DFT results

Fr2PtH2 (I4/mmm), Co substituting for Pt, 1 in 5 by HSE06 (remark: doubtful) → computed largest Eg near the Fermi energy 0.911 eV
KLaSSe (#160) by LDA (remark: doubtful: it includes the strain energy of another functional's geometry) → formation energy from the elements -1.89 eV/atom
L12 Ni3Ge (Pm-3m), Sn substituting for Ge, 1 in 8 by SOGGA → density of states within about 0.4 eV of the Fermi energy 0.705 states/eV per atom
monoclinic NiCo2Se4(001) surface, t_film = 10.5 Å by PET-OMat-S (machine-learned potential) → surface energy σ 1.03 J/m^2
Ba3Ag2Sn2, slab cut parallel to the (001) plane, ≈8-Å-thick layer with the outermost Sn substituted by In, indices in the ordered crystal's lattice basis by HSE06 → WF 2.59 eV
Hf4MoPd3(110) surface (#123), t_film = 4.6 Å by HSE12s (remark: doubtful: it includes the strain energy of another functional's geometry) → surface energy σ 1.76 J/m^2
V5W4 (#164), Mo(W) defect (next to 8 V), 1/16 substitution by r2SCAN → energy of substitution -0.10 eV
Fe4Co3 (I4/mmm), (100) surface, 7.0 Å film by LDA (remark: doubtful: it includes the strain energy of another functional's geometry) → surface energy σ 3.53 J/m^2
Mg3Y3Ir2Au, (10-10) film, about 13 Å thick (on the ordered crystal's own axes), with Sc for the outermost Y by PBEsol → mean distance to the closest neighbouring atom 2.715 Å, thickness t measured between outermost atomic centres 10.97 Å, distance from a substituted site to the nearest host atom in the film 2.551 Å
Sr3B2O6 (#167), Si(B) defect, 1/8 substitution by HSE06 → energy of substitution 2.26 eV
V2Mo2C3 (#12) by r2SCAN → formation energy from the elements -0.40 eV/atom
La4AgAl (#123), neutral Al(La) defect (next to 4 Ag, 1 Al and 9 La), 24 atoms/cell by r2SCAN → mean outward relaxation of the nearest neighbours around the defect -0.151 Å, maximum change in position of a host atom 0.429 Å
Zr4NiBi2 (I4/mcm), (101) surface, 9.2 Å film by r2SCAN → WF 3.46 eV
Hf3TaSe8, neutral Se vacancy (site 1 of 4) in a sheet, 36-atom cell by r2SCAN → WF 4.87 eV
Pt2Pd4GeSi2 (#1), Fe(Pt) defect (3-fold site), 1/6 substitution by r2SCAN → energy of substitution 1.10 eV
Zn2MnPN4 (#42), Al(Zn) defect, 1/8 substitution by PBEsol → energy of substitution -2.43 eV
CaNiSi3 (#107) by PET-OMat-S (machine-learned potential) → mean atomic volume 16.2 Å³ per atom
RhCoNi4Al6 (#25), neutral Vac(Ni) defect (site 2 of 4), 24-atom cell, chemical potentials of the pure elements by PBEsol → defect formation energy 1.06 eV
La4Ni3O8 (#139) by HISS → largest atomic spin magnetic moment 0.793 Bohr magnetons
Nb3N2 (#167) by PET-MAD-S 1.6 (machine-learned potential) → G_Hill 110.5 GPa, Young's modulus E in the Hill approximation 285.1 GPa, C11 353.3 GPa, C12 136.6 GPa, C13 180.6 GPa, C33 334.7 GPa
BiTaO4 (P-1), Pd substituting for Ta (site 1 of 2), 1 in 4 by r2SCAN+D3(BJ)-ATM → net magnetic moment of the simulation cell (spin only) 1 Bohr magnetons, largest atomic spin magnetic moment 0.246 Bohr magnetons
Y2Pt3CuGa4 (#115), neutral Y(i) defect, 30-atom cell, chemical potentials of the pure elements by PBEsol (remark: doubtful: it relaxed to a cell whose proportions differ from the given one's by over 8%) → defect formation energy 1.28 eV
Mn2Fe4CoNi2Pd3 (#25) by PET-OMat-S (machine-learned potential) → mean atomic volume 13.0 Å³ per atom
Au2GaSn2 (#36) by HSE06 → density of states within about 0.4 eV of the Fermi energy 0.233 states/eV per atom
Ta6FeGa2 (P-62m) by MS-B86bl → formation energy from the elements -0.20 eV/atom
InN (F-43m), Pt substituting for In, 1 in 27 by MACE-MPA-0 (machine-learned potential) → energy of substitution 2.82 eV
SrLa7 (#71) by HSE06 → computed bandgap 0.00 eV
WMoAl2N4 (#156) by PBEsol → formation energy from the elements -0.80 eV/atom
CaLaPd4Ge2(11-20) surface (#187), t_film = 6.5 Å by PBEsol → density of states within about 0.2 eV of the Fermi energy 0.517 states/eV per atom
CaLaAsSe (#160) by r2SCAN → formation energy from the elements -2.02 eV/atom
Ni5In(100) surface (#65), t_film = 3.6 Å by PBEsol → density of states within about 0.2 eV of the Fermi energy 1.520 states/eV per atom, spin polarisation near the Fermi level -65.32 %, largest atomic spin magnetic moment 0.612 Bohr magnetons
ScSb3Se4S2 (#6) by PET-OMat-S+D3(BJ) (machine-learned potential) → G_Hill 19.90 GPa, Young's modulus E in the Hill approximation 50.56 GPa, highest zone-center phonon frequency of the computed cell 276.7 cm⁻¹, νH 0.270